DFT results

crystal & symmetry & case & theory & remark & result & experiment \\
\hline
YNaAsBr & R3m & - & r²SCAN & - & low-frequency dielectric constant 13.6 & - \\
Ru$_3$PbO$_8$ & C2/m & -3% uniaxial deformation along [001] & MACE-MPA-0 (machine-learned potential) & - & energy difference ΔE with respect to the unstrained lattice 2.997 meV per atom; σ (uniaxial, tension positive) -2.572 GPa & - \\
NbSe2 & P63/mmc & - & LDA & - & calculated band gap 0.00 eV & band gap 0 eV (2H, a metal, no gap) \\
2H-MoTe$_2$ & P6$_3$/mmc & biaxial ε$_∥$ = -2%, (0001) plane & LDA & - & energy difference ΔE with respect to the unstrained lattice 10.70 meV per atom; ⟨σ$_∥$⟩ (tension positive) -3.567 GPa & - \\
Zr$_2$HfBa$_3$O$_9$ & Cmmm & biaxial ε$_∥$ = -1%, (001) plane & PET-OMAD-S (machine-learned potential) & - & energy difference ΔE with respect to the unstrained lattice 3.297 meV per atom; ⟨σ$_∥$⟩ (tension positive) -3.703 GPa & - \\
TiHfO$_4$ & C2/m & - & PBEsol & - & lattice constant a 10.75 Å; cell length b 3.878 Å; lattice constant c 7.740 Å; density 6.408 g cm⁻³; mean distance to the closest neighbouring atom 1.960 Å; conventional unit-cell parameter β 111.1 deg & TiHfO4 (Pbcn): density 7.21 g/cm³ \\
MoWSe$_4$ & - & two-dimensional crystal, uniaxial ΔL/L$_0$ = +1.2% along the in-plane direction orthogonal to a shortest lattice vector & PBE & - & electron affinity 3.59 eV & - \\
Cr3SnN & R-3m & -1% biaxial strain in the (11-20) plane & PBE & - & mean density of states in a window of roughly ±0.4 eV centred on E$_F$ 0.945 states/eV per atom; highest spin moment of any atom 1.450 μB; energy difference ΔE with respect to the unstrained lattice 2.690 meV per atom; ⟨σ$_∥$⟩ (tension positive) -3.369 GPa & - \\
TiCdPr$_2$O$_6$ & Fm$\bar{3}$m & fixed Pr$_2$CoTiO$_6$ cell & PBEsol & - & highest spin moment of any atom 2.008 μB & - \\
Co$_3$Ti$_3$Ge$_2$Si & P$\bar{6}$ & biaxial ε$_∥$ = -2%, (0001) plane & SevenNet-0 (machine-learned potential) & - & energy difference ΔE with respect to the unstrained lattice 5.942 meV per atom; ⟨σ$_∥$⟩ (tension positive) -3.725 GPa & - \\
TiCo & Pm$\bar{3}$m & fixed CoAl cell & r²SCAN & doubtful & net magnetization 0.44 μB per atom & - \\
NbN & Fm$\bar{3}$m & fixed ZrN cell & rVV10 & without LO-TO splitting & highest-frequency Γ mode without LO–TO splitting 217 cm-1 & - \\
Zn$_3$HgSe$_2$Te$_2$ & P3m1 & biaxial ε$_∥$ = +1.5%, (0001) plane & PBEsol+U & - & energy difference ΔE with respect to the unstrained lattice 3.199 meV per atom; ⟨σ$_∥$⟩ (tension positive) 1.319 GPa & - \\
YTlOSe & Pmm2 & +0.8% biaxial strain in the (010) plane & PBE & - & hole effective mass m$_h$* harmonically averaged over directions 0.580 m₀; energy difference ΔE with respect to the unstrained lattice 0.658 meV per atom; ⟨σ$_∥$⟩ (tension positive) 0.477 GPa & - \\
PtCr$_2$P & C2 & - & PBE & - & formation enthalpy -0.31 eV per atom & - \\
rutile ZnF$_2$ & - & - & revPBE & without LO-TO splitting & highest-frequency Γ mode without LO–TO splitting 477 cm-1 & highest zone-centre phonon 522 cm⁻¹ (rutile, single crystal, B2g, Raman) \\